With r2SCAN+rVV10, we obtain for MoCl5 on Si(111) terminated by one Cl atom per surface Si atom (undissociated, 0.87 molecules/nm²) (remark: the gap nearly closes, so it's sensitive to the cell and method) a shortest nonbonded distance from adsorbate Cl to surface Cl of 3.56 Å and a largest change in Mo-Cl bond length on adsorption of -0.016 Å.